CoFe2B2 (Immm), external pressure of 5 GPa by DFT (LDA) -> magnetic moment per atom 0.67 μ_B/atom
Ag2Au5 (R-3m) by DFT-PBEsol -> formation enthalpy -0.03 eV per atom
ordered Ba0.5Sr0.5Ni3 (R-3m), external pressure of 4 GPa by MS1 -> DOS within ~0.2 eV of EF 0.784 states/eV per atom
ZnPb2MgTe4 (P3m1), constrained to the MgHg2ZnTe4 lattice by DFT (r2SCAN) -> DOS within ~0.2 eV of EF 0.028 states/eV per atom
RhBaO6Cl (P312) by DFT-PBEsol -> second-order elastic constant C44 36.02 GPa, Poisson's ratio (Voigt–Reuss–Hill average) 0.306, polycrystalline longitudinal sound velocity 5.598 km s⁻¹, transverse sound velocity vt of the polycrystalline aggregate 2.961 km s⁻¹, elastic-constant Debye temperature TD 411.6 K
AlGa6Mg (P4/mmm), external pressure of 2.5 GPa by hybrid DFT (HSE06) -> computed E_gap 0.00 eV
IrSi2 (C2/m) by MACE-MPA-0 (machine-learned potential) (remark: without LO-TO splitting) -> ω_max(Γ) 460 cm^-1
PdZr2Si2 (P4/mbm) by SevenNet-l3i5 (machine-learned potential) -> mean atomic volume 17.2 Å³/atom